Calculated properties

Hf4Cu2AsP [Pm] was studied in DFT-r2SCAN, where its mean interband ε″ (800–2500 nm) equals 22.
Within DFT-r2SCAN, MgAg8 [I4/mmm] is found to have a mean interband ε″ (800–2500 nm) of 8.8.
Within DFT-r2SCAN, YScZn2 [P4/mmm] is found to have a mean interband ε″ (800–2500 nm) of 15.
Within DFT-r2SCAN, CoGa2Al6 [Immm] is found to have a mean interband ε″ (800–2500 nm) of 19.
Ta3ReRu [P4/mmm] was studied in DFT-r2SCAN, where its mean interband ε″ (800–2500 nm) equals 40.
Within DFT-r2SCAN, RhPt3Ga [Cmcm] is found to have a mean interband ε″ (800–2500 nm) of 62.
Within DFT-r2SCAN, Hf3Mo3AsP2 [P-62m] is found to have a mean interband ε″ (800–2500 nm) of 20.
Within DFT-r2SCAN, Zr2MnFe3 [P63/mmc] is found to have a mean interband ε″ (800–2500 nm) of 43.
BaIr2Ga2B [P4/mmm] was studied in DFT-r2SCAN, where its mean interband ε″ (800–2500 nm) equals 13.
ZrAu6Zn [C2/m] was studied in DFT-r2SCAN, where its mean interband ε″ (800–2500 nm) equals 42.